DFT results

- samarium rhenium oxide (Sm3ReO7) in Amm2, no. 38: r²SCAN dNN(Re–O) 1.90 Å, dNN(Sm–O) 2.27 Å
- TiPt9Zn2 intermetallic in P4/mmm, no. 123: r²SCAN 450 nm reflectance 64 %, 550 nm reflectance 69 %, 633 nm reflectance 65 %, 650 nm reflectance 64 %